Computed values

| formula | case | method | remark | transition level above valence band (+1/0) [eV] | pressure coefficient of the transition level's height above the valence band (+1/0) [meV/GPa] | pressure coefficient of the transition level's depth below the conduction band (+1/0) [meV/GPa] |
|---|---|---|---|---|---|---|
| 4H-SiC | O–Ga defect pair (O_C–Ga_Si), in its lowest form at each charge | DD-r2SCAN | its two charges lie on unlike sites or axes; not checked against measurements | 2.83 | 19 | -16 |